{"formula": "cubic SrPdSi", "sg": "#198", "case": "(001) facet, 6.5 Å film", "xc": "r²SCAN", "mean nearest-neighbour distance [Å]": 2.557, "film thickness measured between the outermost atomic centers [Å]": 5.073, "minimum distance between any two atoms [Å]": 2.285}
{"formula": "SrCa2Zn2Si2", "sg": "R-3m", "case": "(11-20) surface, 4.2 Å film", "xc": "r2SCAN+SOC", "density of states within about 0.2 eV of the Fermi energy [states/eV per atom]": 0.773}
{"formula": "tetragonal Sr2Pd4CuSi3", "sg": "#115", "case": "neutral Sr-site vacancy, 30-atom cell", "xc": "r²SCAN", "density of states within about 0.4 eV of the Fermi energy [states/eV per atom]": 0.476}
{"formula": "monoclinic AuCuSi2", "sg": "#10", "case": "neutral Si-on-Cu antisite, 32-atom cell", "xc": "HSE06", "density of states within about 0.4 eV of the Fermi energy [states/eV per atom]": 0.174}
{"formula": "trigonal Ru3PtNi3Ge4", "sg": "#156", "case": "neutral O in an interstitial position, 33-atom cell, from the pure elements", "xc": "LDA", "remark": "doubtful: it includes the strain energy of another functional's geometry", "formation energy E_f [eV]": -2.6}
{"formula": "tetragonal La5Ag3", "sg": "#123", "case": "(110) facet, 8.0 Å film", "xc": "HSE06", "remark": "doubtful: it includes the strain energy of another functional's geometry", "surface energy [J/m²]": 0.7}
{"formula": "tetragonal MnCuZn6", "sg": "#123", "case": "neutral Cu-site vacancy, 32-atom cell, from the pure elements", "xc": "r2SCAN+rVV10", "remark": "doubtful: it includes the strain energy of another functional's geometry", "formation energy E_f [eV]": 0.7}
{"formula": "hexagonal La3MnInS7", "sg": "#173", "xc": "r²SCAN", "remark": "not the ground state", "magnetization M [μB per atom]": 0.4}
{"formula": "ZnPbF6", "sg": "R-3", "case": "(10-10) surface, 7.6 Å film", "xc": "HSE06", "electron affinity χ [eV]": 7.6}
{"formula": "monoclinic ordered Zn0.125Cd0.125Hg0.75S0.5Te0.25Se0.25", "sg": "#8", "xc": "Stillinger-Weber (force field)", "v_t (polycrystal) [km s⁻¹]": 1.718, "Θ_D (elastic) [K]": 191.1}
{"formula": "TaMn4Al3", "sg": "P4/mmm", "case": "(110) surface, 8.5 Å film", "xc": "HSE06", "density of states within about 0.2 eV of the Fermi energy [states/eV per atom]": 0.405, "spin polarization near the Fermi level [%]": -30.03, "largest single-site spin moment (m_max) [μB]": 4.083}
{"formula": "orthorhombic CaV2O5", "sg": "#59", "case": "S-for-O substitution (next to 1 V), 1 in 20", "xc": "HSE06", "remark": "not the ground state", "theoretical largest eigenvalue gap in the neighborhood of the Fermi level [eV]": 2.680, "theoretical highest occupied to lowest unoccupied eigenvalue gap [eV]": 2.680, "net spin magnetic moment per cell [μB]": 8, "largest single-site spin moment (m_max) [μB]": 0.928}